Computed values

Formula	Symmetry	Case	Method	Remark	Result
cubic Rb₂SnH₆	Fm3̄m	-	r2SCAN	-	volume 17.3 Å^3/atom
Ga2Al5P7	R3m	-	PBEsol	-	harmonic average of the effective mass of holes over crystal directions 0.344 m_0; modulus of rigidity (Hill average) 47.60 GPa; E_Hill 120.6 GPa; C11 158.9 GPa; C12 54.89 GPa
In2Ga3AsP4	Imm2	-	PBEsol	without LO-TO splitting	highest phonon wavenumber at q = 0 (without LO–TO splitting) 356 cm⁻¹
K2Ti2O5	C2/m	-	HSE06	-	calculated bandgap energy 5.05 eV
Ti6IrBi	Pm-3	-	r2SCAN	-	length of lattice vector a 5.134 Å; density 8.448 g/cm^3; mean nearest-neighbour distance 2.521 Å; shortest Ti–neighbor distance in the first coordination shell 2.404 Å; maximum first-shell bond length around titanium 2.404 Å
triclinic KCdSbBrCl₅	P1	-	PET-OMAD-S (machine-learned potential)	-	modulus of rigidity (Hill average) 5.12 GPa; E_Hill 13.67 GPa; highest Gamma-point phonon wavenumber of the calculated cell 233.0 cm⁻¹; enthalpy of mixing ΔH_mix from the P312 end members KCdSbCl₆ and KCdSbBr₆ -0.103 meV/atom; VRH Poisson's ratio 0.335; polycrystalline longitudinal sound velocity 2.561 km s⁻¹
tetragonal MgCd₂ZnS₄	P4̄2m	-	r2SCAN	-	calculated smallest direct gap 2.276 eV
monoclinic TaMoPd₁₀	C2/m	-	r2SCAN	-	ΔE_f -0.24 eV per atom
L12 Fe₃Ga	-	-	MACE-MPA-0 (machine-learned potential)	-	ΔE_f -0.09 eV per atom
Ta2Cu2Si2AsP	P4mm	on the lattice of Zr2Cu2Si2AsP	r2SCAN	-	electronic DOS in a window of about ±0.2 eV centered on the Fermi energy 0.386 states/eV per atom
monoclinic Sr₂Ca₂MgCdAs₂Sb₂	Cm	-	PBEsol	doubtful	effective mass of electrons 0.14 m_0
L-Mg₂NF	-	-	HSE06	doubtful: it includes the strain energy of another functional's geometry	ΔE_f -1.91 eV per atom